DFT results

DFT (LDA) gives Zr2S (space group P63/mmc) (-1.5% uniaxial strain along [0001]) (remark: without LO-TO splitting) a top optical phonon of 344 cm-1.